Calculations on the reaction [C6H6N]* + Hf(NO3)4 → NO3* + [C6H6N]Hf(NO3)3 at a full inhibitor layer of aniline (bound by aniline + OH* → C6H6N* + H2O; 4.2 per nm²), less one molecule per cell, on amorphous HfO<sub>2</sub> surface bearing 6.7 OH groups per nm² (simulation cell cross-section 1.19 nm²) with rev-vdW-DF2//r2SCAN+rVV10 (remark: not checked against measurements; one patch of a glass that a learned potential made) yield an overall reaction energy, separated reactants to separated products of 0.19 eV.

With r2SCAN+rVV10, we obtain for the reaction Ru(chd)(CO)2* + H2 → RuH(CO)2(chd·H)* (and then RuC8H10O2 leaves to the gas) on TiN(111), with a full layer of O in the places of the next N, and H on one O in three, carrying the product of Ru(chd)(CO)3 → Ru(chd)(CO)2* + CO (simulation cell cross-section 0.93 nm²) (remark: not checked against measurements) a reaction energy with the products still adsorbed, referenced to the separated reactants of -0.49 eV, an overall reaction energy, separated reactants to separated products of 0.50 eV and a reaction energy for desorption of the gaseous product of 0.98 eV.